First-principles data

With HSE06, we obtain for Ba₄LiAg₃P₄ (#44) a mean distance from Li to its 3 nearest neighbours of 2.576 Å.